Calculated properties

Crystal; Space group; Functional; Result
hexagonal La-Y-Sc compound LaYSc6; P-6m2, #187; r2SCAN; "colour CIELAB (L*) 81; colour CIELAB (a*) -1; colour CIELAB (b*) -2; colour CIELAB (C*) 3"
orthorhombic ZnInON; Pmc21, #26; r2SCAN; "hole mass (along c) 0.83 m_e; hole mass (along a) 3.3 m_e; hole mass (along b) 3.8 m_e"
monoclinic Li2NiMnTi2O8; C2/m, #12; r²SCAN+U; "mean Bader charge (Li) 0.91 e; mean Bader charge (Ni) 1.31 e; mean Bader charge (Mn) 1.99 e; mean Bader charge (Ti) 2.37 e; mean Bader charge (O) -1.23 e"
trigonal nickel chromium oxide NiCr5O9; P-3, #147; r²SCAN+U; density 5.29 g/cm³
La5SbSe4; Immm; r²SCAN+rVV10; "plasma frequency 4.29 eV; rms Fermi velocity 6.18 ×10⁵ m/s; resistivity times mean free path 17.1 ×10⁻¹⁶ Ω m²; lowest plasma frequency 3.70 eV; highest plasma frequency 4.82 eV; resistivity times mean free path along best axis 14.2 ×10⁻¹⁶ Ω m²"
rhombohedral Sc-Hf-Mo compound ScHf3Mo8; R3m, #160; r2SCAN; volume 18 Å³ per atom
trigonal rubidium lithium iron hydride Rb2LiFeH6; P-3m1, #164; r2SCAN; "electron mass (in the ab plane) 5.2 m_e; electron mass (along c) 7.5 m_e"
orthorhombic Sc-Ru-Ga compound ScRu3Ga4; Pmma, #51; r2SCAN; "reflectance (450 nm) 46 %; reflectance (550 nm) 53 %; reflectance (633 nm) 53 %; reflectance (650 nm) 53 %"
monoclinic C13H14BrNO4; C2, #5; r²SCAN+rVV10 shifted to the HSE06 gap; "onset of direct absorption at 1 per μm 3.85 eV; calculated onset above band gap 0.07 eV; onset of direct absorption at 10 per μm 5.41 eV; direct absorption at 589 nm 0.00 per μm; efficiency of an ideal solar cell 0.5 μm thick by direct absorption 0.2 %"
CrFe12Ge3; Pm-3m; r2SCAN; "electrons per atom (filled shells, Ge 4p) 3.4; band centre from the Fermi level (filled shells, Ge 4p) -4.67 eV"
monoclinic cesium rhenium chloride CsReCl6; C2/c, #15; r²SCAN+rVV10; "quadrupole coupling size (Re) 536 MHz; highest NQR line (Re) 156 MHz"
monoclinic As2O3; C2, #5; r²SCAN with spin–orbit coupling; "valence spin splitting 0.00 meV; valence spin splitting coefficient α 0.05 eV Å; conduction spin splitting 16 meV; conduction spin splitting coefficient α 0.14 eV Å"